formula & space group & functional & reflectance (450 nm) [%] & reflectance (550 nm) [%] & reflectance (633 nm) [%] & reflectance (650 nm) [%] \\
\hline
Ba3Cu2Sb4 & C2/m & r2SCAN+rVV10 & 36 & 36 & 34 & 33 \\
ScRh$_{2}$Sn & I4/mmm & DFT-r2SCAN & 43 & 46 & 48 & 49 \\
CaLaPtGe$_{2}$ & C2/m & DFT-r2SCAN & 42 & 42 & 43 & 44 \\
Ba2RuCuGa6 & R-3m & DFT-r2SCAN & 54 & 57 & 52 & 52 \\